Calculated properties

| Crystal | Symmetry | Case | Method | Remark | Result |
|---|---|---|---|---|---|
| non-crystalline SiOₓ of composition x = 1.5 (Si44O66 cell) | - | reaction Si-Si + HF → Si-F + H-Si of one molecule with one Si-Si bond, at one representative 2.33 Å bond, attacked Si coordinated to 1 O and 3 Si, leaving Si coordinated to 3 O and 1 Si at 105°, 110° and 115° to that bond | transition-state theory on r2SCAN+rVV10 | not checked against measurements; the glass is a bond-switching model; other bonds change too; no tunnelling or back reaction | log10 of the attempt frequency in s⁻¹ at 900 °C, including the zero-point energy factor 13.7 |
| the second transition state in the aqueous cleavage of the Si-C bond of Si(OSiH3)(OH)2-CH3 (a cluster model of a low-k organosilicate) by HF2⁻ | - | 3 further explicit waters, etchant at 1 mol/L, associative path; at this point: Si-C breaks and H transfer | B3LYP-D4/C-PCM | - | internuclear distance of the scissile Si–C bond to the leaving group 2.071 Å; imaginary frequency (absolute value) 1033 cm-1 |
| the gas-phase reaction PtCl2(tmeda) → PtCl2 + tmeda | - | tmeda: tetramethylethylenediamine | ωB97M-V//PBE0-D3(BJ) | not checked against measurements; spin-orbit coupling is treated only roughly | reaction enthalpy for bond cleavage at 298 K 316.5 kJ mol⁻¹; reaction Gibbs free energy at 298 K and 1 bar 257 kJ mol⁻¹; reaction Gibbs free energy at 500 K and 1 bar 217 kJ mol⁻¹; reaction Gibbs free energy at 700 K and 1 bar 179 kJ mol⁻¹ |
| aqueous oxidation of the Si-As bond of Si(OH)3-AsH2 (a cluster model of arsenic-doped silicon) by HO2⁻ | - | reactants plus 3 explicit H2O, etchant conc. 1 M, multistep oxidative route | ωB97M-V/C-PCM//B3LYP-D4 | this method missed its lab check; the change with temperature is unreliable | log10 of the pseudo-first-order Eyring rate constant per bond in s⁻¹ at 80 °C and 1 mol/L etchant 6.6 |
| substrate-free ZrO2 film 6 cation layers thick, cut parallel to the (110) plane of the tetragonal P42/nmc crystal | - | indexed with a = 3.6 Å, b = 3.6 Å, c = 5.2 Å, coverage of 2 HCl per 26 Å² on each surface | r2SCAN on r2SCAN+rVV10 geometries | not checked against measurements; it may have no barrier to the lower form; sensitive to the arrangement of H; only metastable | abs(E_vac(top face) − E_vac(bottom face)) 0.01 eV |
| Cl on S's site with added H near the interface of amorphous HfO2 on monolayer MoS2 | - | at a depth of 1.3 Å in single-layer MoS2 from interface 1 | r2SCAN+rVV10 | one site in one model; includes a wider rearrangement of the stack; not checked against measurements | energy released on binding a free H atom, with the defect in charge state 0 both before and after 2.77 eV; energy released on binding a free H atom, with the defect in charge state -1 both before and after 2.38 eV |
| Ta/h-BN (one Ta atom, pristine unsupported monolayer) | - | adatom at its adsorption site, supercell with 72 sheet atoms | HSE06+rVV10 on r2SCAN+rVV10 geometries | - | HOMO level, with the atom-side vacuum level as zero -3.83 eV; lowest unoccupied level relative to vacuum on the atom side -2.11 eV |
| a-InGaZnO4 at a low density of 4.75 g/cm³ | - | O atom (bonded to 3 In; 3.36 Å from the defect) at an O vacancy holding two H (charge +2; as one H on metal and a hydroxyl; the missing O was bonded to 1 In and 3 Zn; nearest metals Zn at 1.9 Å, In at 1.9 Å, Zn at 2.0 Å, Zn at 3.1 Å and Zn at 3.2 Å) | LAK on r2SCAN geometries | such values missed their lab check; a learned potential made the glass | C_Q(¹⁷O) 5.10 MHz |
| magnesium zinc oxide MgZnO2 | Pmc2_1 | As atom occupying a Zn lattice site, atomically ordered alloy | HSE06 | the host's gap may be too narrow | (3+/+) CTL above the VBM 1.94 eV; (3+/+) CTL below the CBM 1.93 eV |
| surface reaction Me-amd(ads) + CH3OH(ads) → HMe-amd(ads) + CH3O(ads) on Ni(111) | - | HMe-amd: N,N'-dimethylacetamidine, Me-amd: N,N'-dimethylacetamidinate | r2SCAN+rVV10//rev-vdW-DF2 | not checked against measurements | ΔE_rxn (species adsorbed separately) -0.36 eV |
| P21/c monoclinic phase of HfO2 with Cd dopants at 6.25% of cation sites and charge-neutralizing O vacancies at 3.12% of sites | - | 0 GPa, Hf30Cd2O62 quasirandom supercell, single configuration | r2SCAN+rVV10 | not checked against measurements | ε∞ (mean) 4.51 |
| reaction Ta(N(CH3)2)3(NH3)* → Ta(N(CH3)2)2(NH3)* + N(CH3)2* on N-terminated ε-TaN(10-11) | - | - | harmonic transition-state theory on rev-vdW-DF2 | this method missed its lab check on barriers | log10 of the forward rate constant in s⁻¹ at 200 °C 8.6; log10 of the forward rate constant in s⁻¹ at 300 °C 9.4; log10 of the forward rate constant in s⁻¹ at 400 °C 9.9; log10 kb (s⁻¹ per site, unit coverages) at 300 °C -1.1 |
| O vacancy in amorphous In–Ga–Zn–O with a cation ratio In:Ga:Zn of 2:1:2 | - | 161-atom supercell, sample 3 | HSE06 + transition-state theory with r2SCAN prefactors | a learned potential made the glass; not checked against measurements | log10 D (cm²/s) at 100 °C, EF at the CBM, with trapping in charge state 0 -20.0; log10 D (cm²/s) at 200 °C, EF at the CBM, with trapping in charge state 0 -16.1; log10 D (cm²/s) at 300 °C, EF at the CBM, with trapping in charge state 0 -13.6; log10 D (cm²/s) at 400 °C, EF at the CBM, with trapping in charge state 0 -11.9 |
| reaction between adsorbed Al(N(CH3)2)2 and adsorbed TiI4 yielding Al(N(CH3)2)2I and TiI3 adsorbates on aluminum-terminated Al3Ti(110) | - | - | rev-vdW-DF2 | this method missed its lab check; the saddle is only one stage's, and another may be higher; DFT didn't follow the whole path | reaction barrier referenced to the separately adsorbed reactants 0.18 eV |
| interstitial F in a stack of amorphous SiO2 between Mo(110) electrodes with 1.8 more O per nm² | - | 1.7 Å from the electrode's outer plane at interface 1, 8.9×10¹³ per cm² | LAK | one site in one model; includes a wider rearrangement of the stack; only its sign was checked against measurements | electron barrier shift (positive for an increase in effective work function) 0.03 eV |
| single Ti adatom on the Ru(0001) surface | - | - | RPBE | the same calculation in r2SCAN+rVV10 missed its lab check on metal adatoms | Eb of the adatom relative to the free atom (negative = bound) -5.608 eV |
| isolated system of one neutral krypton atom and one neutral rhenium atom | - | collision: head-on, energy: CM frame, electronic state: lowest found | scalar-relativistic r2SCAN | not checked against measurements | minimum interatomic separation R_min in a collision at 300 eV 0.936 Å; minimum interatomic separation R_min in a collision at 1000 eV 0.689 Å; minimum interatomic separation R_min in a collision at 3000 eV 0.509 Å |
| threefold-coordinated O with a dangling bond (bonded to three Hf) near the a-HfO2/monolayer-WS2 interface | - | depth in a-HfO2 = 1.9 Å, relative to interface 1 | TASK | one site in one model; one charge is only metastable; the glass itself may hold the carrier; the same calculation in HSE06 missed its lab check | CTL (0/-1) referenced to the VBM of single-layer WS2 -0.99 eV |
| isolated K atom on defective free-standing ML 1T-ZrS2 (one V_S, upper S sublayer) | - | at the highest point of the minimum-energy path through the sheet | r2SCAN+rVV10 | the spin state depends on the k-mesh | Hirshfeld moment on K 0.00 μ_B; net spin moment 1 μ_B |
| 2×1-reconstructed Si0.5Ge0.5(100) surface, one H per dimer atom | - | etch step (*Ge)2(*SiH)GeH + H2O2(g) → (*Ge)(*SiH)GeH(OH) + *Ge(OH) (H2O2 breaking the Ge-Ge back bond), 1.22 nm^2 surface supercell | RPBE//r2SCAN+rVV10 | not checked against measurements; one random arrangement of the alloy | reactant adsorption energy before reaction (negative means binding) 0.11 eV; energy change of reaction from isolated reactants to product, best site found -2.17 eV |
| aqueous Si-Si cleavage reaction between HF and the Si(SiH3)F2-SiH3 cluster model of silicon | - | plus 2 explicit H2O, etchant conc. 1 M, proceeding associatively | ωB97M-V/SMD//B3LYP-D4 | this method missed its lab check | free energy of activation ΔG_act (25 °C, max. rise from reactants or any prior minimum) 89.2 kJ mol⁻¹; log10 of the pseudo-first-order Eyring rate constant per bond in s⁻¹ at 25 °C and 1 mol/L etchant -2.8; log_10 of the per-bond second-order Eyring rate constant (M⁻¹ s⁻¹) at 25 °C in the dilute limit -2.8 |
| aqueous conversion of [Cu(C4H13N3)(H2O)]⁺ (roughly tetrahedral, singlet, ligand bound by 3 amine N) to [Cu(C4H13N3)(H2O)2]⁺ (seesaw, singlet, ligand bound by 2 amine N) | - | balanced by liquid water; ligand, in any protonation state: diethylenetriamine | ωB97M-V/SMD//B3LYP-D4 with no outer waters | not checked against measurements | ΔG⦵ at 25 °C 20.5 kJ mol⁻¹ |
| one Zn atom on free-standing graphene with a trivacancy | - | - | rev-vdW-DF2 on r2SCAN+rVV10 geometries | the same calculation in r2SCAN+rVV10 missed its lab check | −ΔE_ads at the most stable site, relative to the free atom 2.00 eV; energy at the global minimum site vs. adatom on the pristine sheet -1.87 eV |
| OH- and NH-terminated β-Si3N4(0001) (6.0 OH/nm², 6.0 NH/nm²) | - | reaction Ru(tmm)(CO)3 → Ru(tmm)(CO)2* + CO (Ru(tmm)(CO)3 = tricarbonyl(trimethylenemethane)ruthenium) at a full inhibitor layer of bis(dimethylamino)dimethylsilane (bound by SiMe2(NMe2)2 + H* → SiC4H12N* + C2H7N; 2.0 per nm²), supercell area 1.50 nm², p_gas = 10 Pa | transition-state theory on rev-vdW-DF2//r2SCAN+rVV10 | not checked against measurements; from a constrained structure, not a true saddle; the final products' energy is unknown; the slab has a lower form; with estimated vibrations | lg(r_net / s⁻¹) per site, competing pathways excluded, T = 150 °C -42.5; lg(r_net / s⁻¹) per site, competing pathways excluded, T = 250 °C -34.4; lg(r_net / s⁻¹) per site, competing pathways excluded, T = 350 °C -28.9 |
| Ca7Tl3N2 | Cmmm | r2SCAN structure, axes c < a < b | HSE06 + Boltzmann transport with a constant mean free path | the same calculation in r2SCAN missed its lab check; may not be converged; so anisotropic that a polycrystal's value can lie far from the mean | apparent Hall density at T = 295 K based on the magnitude of the average RH 1.23 ×10²² cm⁻³; μH(295 K) per nm of mean free path 2.20 cm²/(V s) |
| short-circuited Ti(0001)/wurtzite AlN(0001)/Ti(0001) capacitor | - | 8 cation planes thick, hcp Ti strained to fit the film, single domain | r2SCAN+rVV10 | not checked against measurements | average out-of-plane polar cation–anion displacement in the bulk 0.59 Å |
| epsilon-NiIn | P6/mmm | (10-10) top surface, current along [0001], single crystal with fully diffuse surfaces | r2SCAN + a Boltzmann size-effect model | not checked against measurements; its bulk resistivity comes from a calculation that missed its lab check | thin-film resistivity at 295 K and 5 nm thickness 7.28 μΩ-cm; thin-film resistivity at 295 K and 10 nm thickness 5.48 μΩ-cm; thin-film resistivity at 295 K and 20 nm thickness 4.48 μΩ-cm |
| polar orthorhombic (Pca21) HfO2 with Al on 3.12% of the cation sites, Sc on 3.12% of the cation sites and compensating vacancies on 1.56% of the O sites | - | stress-free, one quasi-random Hf30AlScO63 cell, uniform polarization reversal with the polar and spacer layers swapping roles | HSE06 on r2SCAN+rVV10 geometries | another path to the same state is lower | theoretical band gap (at the transition state) 5.40 eV |
| gas-phase reaction Sn(NH2)(NMe2)3 → Sn(NH2)(NMe2)2 + NMe2 | - | - | PBE0-D3(BJ) | - | Sn-N internuclear distance to the outgoing ligand in the undissociated reactant 2.020 Å; total Wiberg-Mayer bond order to the leaving ligand 0.78; relaxed force constant of the bond that breaks 260 N/m; Bader charge of the leaving ligand in the reactant -0.54 e; De to unrelaxed fragments 260 kJ mol⁻¹ |
| titanium(III) nitride | Fm-3m | A step, running along a close-packed direction and exposing a square microfacet, on N-terminated (111) terraces, single-height unreconstructed steps separated by 6.9 Å terraces on (112), edge termination ranked second in stability by PBEsol at the centre of the chemical potential window, lowest coordination number 3 on Ti, 1.3 N atoms missing per period with respect to bulk and terraces, evaluated at the N site having 5 neighbours out to 2.53 Å | PBEsol | - | displacement u⊥ from the bulk lattice site (normal to the vicinal plane, positive outwards) 0.02 Å; mean signed deviation of bond lengths from their bulk values -2.1 % |
| F⁺ fragment ion production via e⁻ + AsHF → AsH + F⁺ + 2e⁻ in the gas phase | - | - | r2SCAN-D4//ωB97X-D3(BJ) | not checked against measurements | thermodynamic threshold energy at 0 K 21.76 eV |
| adsorbed atomic I on Co/Si-terminated, (100)-oriented CoSi predosed with O to a coverage of 7.7 × 10¹⁴ atoms/cm² | - | cell cross-section 1.17 nm^2 | r2SCAN+rVV10//rev-vdW-DF2 | the same calculation in rev-vdW-DF2 missed its lab check on clean surfaces; the surface itself rearranges; the energy of spin polarization is rev-vdW-DF2's; the layer rearranges into a lower form than its reference; the layer has a lower arrangement that the search missed; the slab's lower magnetic state isn't used | Ead (negative = bound) -2.95 eV; change in adsorbate binding energy from the clean surface (positive = weakened, negative = strengthened) -0.16 eV |